Calculated properties

Sc4RhPt5 (C2/m)
functional: r2SCAN meta-GGA
field gradient Vzz (Rh): -10.1 ×10²¹ V/m²
field gradient's asymmetry (Rh): 0.93

Ti<sub>6</sub>WZn<sub>5</sub> (Cmmm, orthorhombic)
functional: r2SCAN meta-GGA
formation energy: -0.21 eV per atom